{"formula": "W2S3Te", "sg": "P2/m", "xc": "rev-vdW-DF2", "ΔHf [eV/atom]": -0.7}
{"formula": "V2TiC", "sg": "Cmcm, orthorhombic", "xc": "SevenNet-0 (machine-learned potential)", "ΔHf [eV/atom]": -0.5}